With r2SCAN+rVV10, we obtain for ReTeS [F4̄3m] (remark: without LO-TO splitting) a highest phonon wavenumber at q = 0 (without LO–TO splitting) of 451 1/cm.